Computed values

According to r2SCAN meta-GGA, Sr on La's site next to interstitial H in rhombohedral LaAlO3 [R-3c] (charge 0, C1 symmetry, atom: the defect's H, with 1 O, 1 Sr and 1 La as neighbours) has a distance H···O (to the nearest acceptor that the O-H faces) of 1.72 Å, a distance O···O (to the nearest acceptor that the O-H faces) of 2.58 Å and an angle O-H···O (to the nearest acceptor that the O-H faces) of 143 degrees.